r²SCAN gives an In atom (with a share of the trapped electrons; neighbours O at 2.05, 2.06 and 2.43 Å; nearest metal In at 2.91 Å; 2.26 Å from the defect) at an O vacancy (charge 0; the missing O was bonded to 3 In; nearest metals In at 2.3 Å, In at 2.3 Å, In at 2.4 Å, In at 2.8 Å and In at 3.2 Å) in amorphous In-Zn oxide (In:Zn = 5:1) (remark: a learned potential made the glass) a n_s(defect) − n_s(no defect) within the same atom's sphere of 0.17. r²SCAN predicts that an In atom (with a share of the trapped electrons; neighbours O at 2.11, 2.13, 2.16 and 2.40 Å; nearest metal In at 2.86 Å; 1.75 Å from the defect) at an O vacancy with one H 3.2 Å away (charge -1; as H on metal; the missing O was bonded to 4 In; the metals nearest to the vacant site are In at 1.8 Å, In at 1.8 Å, In at 2.4 Å, In at 3.8 Å and In at 3.8 Å) in non-crystalline In-Ga oxide of metal composition In:Ga = 3:1 (remark: a learned potential made the glass; metals trap two of the electrons, and in HSE06 such forms are almost never as stable as charge +1) has a n_s(defect) − n_s(no defect) within the same atom's sphere of 0.11. r²SCAN predicts that a Ga atom (with a share of the trapped electrons; neighbours O at 1.83, 1.94 and 1.94 Å; nearest metal Ga at 2.41 Å; 3.44 Å from the defect) at interstitial H (charge -1; as a hydroxyl; nearest metals Ga at 2.3 Å, Zn at 2.6 Å, Zn at 2.7 Å, Ga at 2.7 Å and Ga at 3.4 Å) in non-crystalline Ga-Zn oxide of metal composition Ga:Zn = 1:5 (remark: a learned potential made the glass; metals trap two of the electrons, and in HSE06 such forms are almost never as stable as charge +1) has a n_s(defect) − n_s(no defect) within the same atom's sphere of 0.09. r²SCAN gives a Ga atom (with a share of the trapped electrons; neighbours O at 1.92, 1.93 and 1.94 Å; nearest metal Zn at 2.41 Å; 3.89 Å from the defect) at an O vacancy holding one H (charge -1; as H on metal; the missing O was bonded to 1 Ga and 3 Zn; nearest metals Ga at 1.8 Å, Zn at 2.0 Å, Zn at 2.0 Å, Zn at 2.6 Å and In at 3.3 Å) in amorphous phase of In-Ga-Zn-O with 1:3:6 cation stoichiometry (remark: a learned potential made the glass; it may ionize in a larger cell; metals trap two of the electrons, and in HSE06 such forms are almost never as stable as charge +1) a n_s(defect) − n_s(no defect) within the same atom's sphere of 0.15. r²SCAN predicts that an In atom (with a share of the trapped electrons; neighbours O at 2.05, 2.13, 2.18 and 2.19 Å; nearest metal Zn at 2.84 Å; 6.68 Å from the defect) at interstitial H (charge -1; as a hydroxyl; nearest metals Zn at 2.5 Å, Zn at 2.5 Å, Zn at 2.5 Å, Zn at 2.8 Å and Ga at 3.2 Å) in amorphous phase of In-Ga-Zn-O with 1:1:4 cation stoichiometry (remark: a learned potential made the glass; it may ionize in a larger cell; metals trap two of the electrons, and in HSE06 such forms are almost never as stable as charge +1) has a n_s(defect) − n_s(no defect) within the same atom's sphere of 0.07. r²SCAN gives an In atom (with a share of the trapped electrons; neighbours O at 2.09, 2.18, 2.19 and 2.43 Å; nearest metal Zn at 2.64 Å; 1.78 Å from the defect) at an O vacancy with one H 3.6 Å away (charge -1; as H on metal; the missing O was bonded to 2 In, 1 Ga and 1 Zn; the metals nearest to the vacant site are Zn at 1.8 Å, In at 1.8 Å, Zn at 2.5 Å, In at 2.7 Å and In at 3.5 Å) in amorphous phase of In-Ga-Zn-O with 4:1:1 cation stoichiometry (remark: a learned potential made the glass; it may ionize in a larger cell; metals trap two of the electrons, and in HSE06 such forms are almost never as stable as charge +1) a n_s(defect) − n_s(no defect) within the same atom's sphere of 0.10. r²SCAN gives an In atom (with a share of the trapped electrons; neighbours O at 2.14, 2.17, 2.21 and 2.39 Å; H at 2.30 Å; nearest metal Zn at 2.88 Å; 1.89 Å from the defect) at an O vacancy with one H 2.6 Å away (charge -1; as H on metal; the missing O was bonded to 2 In and 2 Zn; the metals nearest to the vacant site are Zn at 1.6 Å, In at 1.9 Å, In at 2.1 Å, Zn at 2.5 Å and Zn at 3.5 Å) in amorphous In-Ga-Zn oxide (In:Ga:Zn = 2:1:1) (remark: a learned potential made the glass; metals trap two of the electrons, and in HSE06 such forms are almost never as stable as charge +1) a n_s(defect) − n_s(no defect) within the same atom's sphere of 0.09. r²SCAN gives a Ga atom (with a share of the trapped electrons; neighbours O at 1.87, 1.93 and 1.98 Å; nearest metal Ga at 2.47 Å; 1.66 Å from the defect) at an O vacancy holding one H (charge -1; as H on metal; the missing O was bonded to 2 Ga and 2 Zn; nearest metals Ga at 1.1 Å, Ga at 1.7 Å, Zn at 2.3 Å, Zn at 2.4 Å and Zn at 3.5 Å) in non-crystalline Ga-Zn oxide of metal composition Ga:Zn = 1:1 (remark: a learned potential made the glass; metals trap two of the electrons) a n_s(defect) − n_s(no defect) within the same atom's sphere of 0.10. r²SCAN predicts that a Ga atom (with a share of the trapped electrons; neighbours O at 1.88, 1.92 and 2.06 Å; nearest metal Ga at 2.47 Å; 1.7 Å from the defect) at an O vacancy holding one H (charge -1; as H on metal; the missing O was bonded to 2 Ga and 1 Zn; nearest metals Ga at 1.3 Å, Ga at 1.7 Å, Zn at 2.1 Å, Ga at 3.0 Å and Ga at 3.5 Å) in amorphous phase of In-Ga-Zn-O with 1:4:1 cation stoichiometry (remark: a learned potential made the glass; metals trap two of the electrons, and in HSE06 such forms are almost never as stable as charge +1) has a n_s(defect) − n_s(no defect) within the same atom's sphere of 0.14. r²SCAN gives an In atom (with a share of the trapped electrons; neighbours O at 2.05, 2.09, 2.15 and 2.23 Å; nearest metal In at 2.91 Å; 2.16 Å from the defect) at an O vacancy with one H 2.6 Å away (charge -1; as H on metal; the missing O was bonded to 3 In and 1 Ga; the metals nearest to the vacant site are In at 1.7 Å, Ga at 2.2 Å, In at 2.2 Å, Ga at 2.5 Å and Ga at 3.5 Å) in non-crystalline In-Ga oxide of metal composition In:Ga = 2:1 (remark: a learned potential made the glass; metals trap two of the electrons, and in HSE06 such forms are almost never as stable as charge +1) a n_s(defect) − n_s(no defect) within the same atom's sphere of 0.05. r²SCAN predicts that a Ga atom (with a share of the trapped electrons; neighbours O at 1.84, 1.91 and 1.95 Å; nearest metal Ga at 2.39 Å; 2.47 Å from the defect) at interstitial H (charge -1; as a hydroxyl; nearest metals Ga at 2.3 Å, Ga at 2.5 Å, Ga at 2.6 Å, Zn at 2.7 Å and Ga at 2.9 Å) in non-crystalline Ga-Zn oxide of metal composition Ga:Zn = 5:1 (remark: a learned potential made the glass; metals trap two of the electrons) has a n_s(defect) − n_s(no defect) within the same atom's sphere of 0.17. r²SCAN predicts that a Zn atom (with a share of the trapped electrons; neighbours O at 1.98, 2.00 and 2.04 Å; nearest metal In at 2.58 Å; 2.99 Å from the defect) at interstitial H (charge -1; as a hydroxyl; nearest metals In at 2.5 Å, In at 2.6 Å, In at 2.6 Å, Ga at 2.7 Å and Zn at 3.0 Å) in amorphous In-Ga-Zn oxide (In:Ga:Zn = 5:1:3) (remark: a learned potential made the glass; it may ionize in a larger cell; metals trap two of the electrons, and in HSE06 such forms are almost never as stable as charge +1) has a n_s(defect) − n_s(no defect) within the same atom's sphere of 0.08. r²SCAN predicts that a Ga atom (with a share of the trapped electrons; neighbours O at 1.87, 1.89 and 1.91 Å; nearest metal Ga at 2.53 Å; 2.46 Å from the defect) at interstitial H (charge -1; as a hydroxyl; nearest metals Ga at 2.5 Å, Ga at 2.6 Å, In at 2.6 Å, Ga at 2.8 Å and In at 2.8 Å) in non-crystalline In-Ga oxide of metal composition In:Ga = 1:2 (remark: a learned potential made the glass; metals trap two of the electrons, and in HSE06 such forms are almost never as stable as charge +1; includes a lasting rearrangement of the glass) has a n_s(defect) − n_s(no defect) within the same atom's sphere of 0.11. r²SCAN gives a Zn atom (with a share of the trapped electrons; neighbours O at 1.98, 1.98 and 2.00 Å; nearest metal In at 2.82 Å; 3.89 Å from the defect) at interstitial H (charge -1; as a hydroxyl; nearest metals Zn at 2.4 Å, Zn at 2.7 Å, Zn at 2.7 Å, In at 2.8 Å and In at 2.9 Å) in non-crystalline In-Zn oxide of metal composition In:Zn = 1:3 (remark: a learned potential made the glass; it may ionize in a larger cell; metals trap two of the electrons, and in HSE06 such forms are almost never as stable as charge +1; includes a lasting rearrangement of the glass) a n_s(defect) − n_s(no defect) within the same atom's sphere of 0.05. r²SCAN gives a Ga atom (with a share of the trapped electrons; neighbours O at 1.84, 1.88 and 1.92 Å; nearest metal Zn at 2.53 Å; 1.54 Å from the defect) at an O vacancy (charge 0; the missing O was bonded to 2 Ga and 2 Zn; nearest metals Ga at 1.5 Å, Zn at 1.5 Å, Ga at 1.9 Å, Zn at 2.9 Å and Ga at 3.5 Å) in amorphous Ga-Zn oxide (Ga:Zn = 1:2) (remark: a learned potential made the glass) a n_s(defect) − n_s(no defect) within the same atom's sphere of 0.07. r²SCAN predicts that an In atom (with a share of the trapped electrons; neighbours O at 2.16, 2.17, 2.25, 2.26 and 2.61 Å; nearest metal Zn at 2.62 Å; 2.06 Å from the defect) at an O vacancy (charge 0; the missing O was bonded to 2 In and 1 Zn; nearest metals Zn at 1.3 Å, In at 2.1 Å, In at 2.2 Å, Ga at 2.9 Å and Ga at 3.0 Å) in amorphous In-Ga-Zn oxide (In:Ga:Zn = 2:1:3) (remark: a learned potential made the glass) has a n_s(defect) − n_s(no defect) within the same atom's sphere of 0.12. r²SCAN gives an In atom (with a share of the trapped electrons; neighbours O at 2.22, 2.25, 2.29 and 2.44 Å; nearest metal Ga at 2.60 Å; 2.46 Å from the defect) at an O vacancy holding one H (charge -1; as H on metal; the missing O was bonded to 4 In; nearest metals In at 2.2 Å, In at 2.3 Å, In at 2.5 Å, In at 2.6 Å and Ga at 3.5 Å) in amorphous phase of In-Ga-Zn-O with 3:1:1 cation stoichiometry (remark: a learned potential made the glass; it may ionize in a larger cell; metals trap two of the electrons, and in HSE06 such forms are almost never as stable as charge +1) a n_s(defect) − n_s(no defect) within the same atom's sphere of 0.20. r²SCAN gives a Ga atom (with a share of the trapped electrons; neighbours O at 1.90, 1.92 and 1.98 Å; nearest metal Ga at 2.54 Å; 2.54 Å from the defect) at interstitial H (charge -1; as a hydroxyl; nearest metals Ga at 2.4 Å, Ga at 2.5 Å, Ga at 2.5 Å, Ga at 2.7 Å and Ga at 2.8 Å) in non-crystalline In-Ga oxide of metal composition In:Ga = 1:5 (remark: a learned potential made the glass; metals trap two of the electrons, and in HSE06 such forms are almost never as stable as charge +1) a n_s(defect) − n_s(no defect) within the same atom's sphere of 0.14. r²SCAN gives an In atom (with a share of the trapped electrons; neighbours O at 2.14, 2.20, 2.31 and 2.34 Å; nearest metal Zn at 2.75 Å; 1.69 Å from the defect) at an O vacancy with one H 4.3 Å away (charge -1; as H on metal; the missing O was bonded to 2 In and 2 Zn; the metals nearest to the vacant site are In at 1.7 Å, Zn at 1.9 Å, Zn at 2.0 Å, Zn at 2.6 Å and Zn at 3.3 Å) in amorphous phase of In-Ga-Zn-O with 1:1:2 cation stoichiometry (remark: a learned potential made the glass; it may ionize in a larger cell; metals trap two of the electrons, and in HSE06 such forms are almost never as stable as charge +1; includes a lasting rearrangement of the glass) a n_s(defect) − n_s(no defect) within the same atom's sphere of 0.14. r²SCAN predicts that an In atom (with a share of the trapped electrons; neighbours O at 2.06, 2.15 and 2.15 Å; nearest metal Ga at 2.57 Å; 1.32 Å from the defect) at an O vacancy (charge 0; the missing O was bonded to 1 In and 2 Ga; nearest metals In at 1.3 Å, Ga at 1.6 Å, In at 3.5 Å, Ga at 3.5 Å and Ga at 3.5 Å) in non-crystalline In-Ga oxide of metal composition In:Ga = 1:1 (remark: a learned potential made the glass; includes a lasting rearrangement of the glass) has a n_s(defect) − n_s(no defect) within the same atom's sphere of 0.17. r²SCAN predicts that a Ga atom (with a share of the trapped electrons; neighbours O at 1.90, 1.93 and 2.04 Å; nearest metal Zn at 2.60 Å; 1.69 Å from the defect) at an O vacancy (charge 0; the missing O was bonded to 1 In, 1 Ga and 1 Zn; nearest metals Ga at 1.7 Å, Zn at 1.9 Å, In at 2.4 Å, Zn at 3.0 Å and Zn at 3.5 Å) in amorphous phase of In-Ga-Zn-O with 4:2:3 cation stoichiometry (remark: a learned potential made the glass) has a n_s(defect) − n_s(no defect) within the same atom's sphere of 0.16. r²SCAN predicts that an In atom (with a share of the trapped electrons; neighbours O at 2.09, 2.14, 2.17 and 2.31 Å; nearest metal In at 2.83 Å; 2.7 Å from the defect) at interstitial H (charge -1; as a hydroxyl; nearest metals Zn at 2.4 Å, In at 2.6 Å, In at 2.7 Å, Zn at 2.8 Å and In at 2.9 Å) in amorphous In-Zn oxide (In:Zn = 2:1) (remark: a learned potential made the glass; it may ionize in a larger cell; metals trap two of the electrons, and in HSE06 such forms are almost never as stable as charge +1; includes a lasting rearrangement of the glass) has a n_s(defect) − n_s(no defect) within the same atom's sphere of 0.11. r²SCAN predicts that an In atom (with a share of the trapped electrons; neighbours O at 2.16, 2.16, 2.26, 2.37 and 2.58 Å; nearest metal In at 2.86 Å; 3.84 Å from the defect) at interstitial H (charge -1; as a hydroxyl; nearest metals In at 2.4 Å, In at 2.5 Å, In at 2.7 Å, In at 2.9 Å and In at 2.9 Å) in amorphous In2O3 (remark: a learned potential made the glass; it may ionize in a larger cell; metals trap two of the electrons, and in HSE06 such forms are almost never as stable as charge +1; includes a lasting rearrangement of the glass) has a n_s(defect) − n_s(no defect) within the same atom's sphere of 0.13.